Computed values

Q: What does LAK on r2SCAN geometries give for an H atom (neighbours Zn at 1.71 Å (which has 3 O), Zn at 1.77 Å (4 O); nearest O at 2.44 and 2.63 Å) with the most spin in its sphere at an O vacancy holding two H (charge +1; as two H on metals; the missing O was bonded to 2 In and 1 Zn; nearest metals Zn at 1.8 Å, In at 2.1 Å, In at 2.2 Å, In at 3.2 Å and In at 3.4 Å) in non-crystalline In-Zn oxide of metal composition In:Zn = 1:1 (remark: a learned potential made the glass; the structure isn't a minimum in HSE06; this form is never the stable one in HSE06)?
A: The isotropic ¹H hyperfine coupling is 506 MHz, the principal ¹H hyperfine value (smallest in size) is 504 MHz, the principal ¹H hyperfine value (middle in size) is 507 MHz and the principal ¹H hyperfine value (largest in size) is 509 MHz.